First-principles data

When a (010)-oriented surface of monoclinic NiHf2P [P21/m] (7.1 Å slab) is calculated with hybrid DFT (HSE06) (remark: doubtful: it includes the strain energy of another functional's geometry), the E_surf is 2.34 J/m^2.
We ran DFT (LDA) on the (100) surface of Ca3Zn [Pnma] (3.9 Å film) (remark: doubtful: it includes the strain energy of another functional's geometry) and found that its E_surf is 0.88 J/m^2.
We ran DFT (PBEsol) on a (0001)-oriented surface of hexagonal SnPtMg2 [P63/mmc] (8.4 Å slab) and found that its E_surf is 0.98 J/m^2.
When a (10-10)-oriented surface of trigonal WTiP2 [P-3m1] (11.0 Å slab) is calculated with r²SCAN+SOC (remark: doubtful: it includes the strain energy of another functional's geometry), the E_surf is 1.61 J/m^2.
When a (110)-oriented surface of tetragonal CuAgScY [P4mm] (7.2 Å slab) is calculated with PET-OMat-S (machine-learned potential), the E_surf is 0.96 J/m^2.
We ran HISS+SOC on a (010)-oriented surface of orthorhombic MgSrBaAs2 [Cmc21] (17.3 Å slab) (remark: doubtful: it includes the strain energy of another functional's geometry) and found that its E_surf is 0.70 J/m^2.
When the (10-10) surface of AuAg5 [P-62m] (4.3 Å film) is calculated with hybrid DFT (HSE06) (remark: doubtful: it includes the strain energy of another functional's geometry), the E_surf is 0.88 J/m^2.
We ran SevenNet-l3i5 (machine-learned potential) on a (100)-oriented surface of tetragonal Al5P2Sb3 [I-4m2] (6.2 Å slab) and found that its E_surf is 0.59 J/m^2.
We ran DFT (PBEsol) on a (11-20)-oriented surface of rhombohedral ZrBaO3 [R-3c] (5.9 Å slab) and found that its E_surf is 1.03 J/m^2.
We ran SevenNet-0 (machine-learned potential) on the (10-10) surface of La3Rh2PtSn3 [P-62m] (6.5 Å film) and found that its E_surf is 0.87 J/m^2.
When a (010)-oriented surface of orthorhombic SnAg2SSe2 [Cmc21] (10.9 Å slab) is calculated with DFT (r2SCAN), the E_surf is 0.27 J/m^2.
When a (010)-oriented surface of monoclinic AgGeSiP3 [Cm] (5.6 Å slab) is calculated with hybrid DFT (HSE06) (remark: doubtful: it includes the strain energy of another functional's geometry), the E_surf is 0.72 J/m^2.
We ran BEEF-vdW on a (100)-oriented surface of orthorhombic BiPdCa [Pnma] (14.8 Å slab) (remark: doubtful: it includes the strain energy of another functional's geometry) and found that its E_surf is 0.81 J/m^2.
When a (001)-oriented surface of tetragonal NdAsO4 [I41/a] (8.6 Å slab) is calculated with PET-OMat-S (machine-learned potential), the E_surf is 0.65 J/m^2.
We ran r²SCAN+rVV10+SOC on the (010) surface of Cs2Al2P2S [C2/m] (9.9 Å film) (remark: doubtful: it includes the strain energy of another functional's geometry) and found that its E_surf is 0.57 J/m^2.
We ran r²SCAN+D3(BJ) on a (010)-oriented surface of orthorhombic Na2KP [Pmmn] (9.6 Å slab) and found that its E_surf is 0.46 J/m^2.
When a (11-20)-oriented surface of rhombohedral Zn2PdBa [R3m] (6.6 Å slab) is calculated with rev-vdW-DF2 (remark: doubtful: it includes the strain energy of another functional's geometry), the E_surf is 0.76 J/m^2.
We ran DFT (r2SCAN) on a (110)-oriented surface of tetragonal RuMn4Nb5 [P4/mmm] (8.6 Å slab) (remark: doubtful: the cells may be in different spin or electronic states, so their differences needn't come from the stated change) and found that its E_surf is 2.74 J/m^2.
We ran DFT (LDA) on a (100)-oriented surface of orthorhombic RhNb [Pmma] (13.6 Å slab) (remark: doubtful: it includes the strain energy of another functional's geometry) and found that its E_surf is 2.61 J/m^2.
We ran DFT (LDA) on a (110)-oriented surface of tetragonal CdO [I4/mcm] (10.8 Å slab) and found that its E_surf is 0.78 J/m^2. As measured, CdO (Fm-3m) has a mean surface energy of 0.5 J/m² (rough surface enthalpy from heat of dissolution of powder, heat of solution calorimetry).
When the (101) surface of TiRu5Si4 [P4/mmm] (11.5 Å film) is calculated with DFT (PBEsol), the E_surf is 2.88 J/m^2.
When a (010)-oriented surface of monoclinic BiTeS [C2/m] (6.4 Å slab) is calculated with PBEsol+D3 (remark: doubtful: it includes the strain energy of another functional's geometry), the E_surf is 0.71 J/m^2.
We ran DFT (PBEsol) on a (10-10)-oriented surface of rhombohedral ZrLa2CaO6 [R-3] (5.2 Å slab) and found that its E_surf is 1.06 J/m^2.
We ran DFT (r2SCAN) on a (010)-oriented surface of orthorhombic GeO2 [Pna21] (14.3 Å slab) and found that its E_surf is 1.60 J/m^2.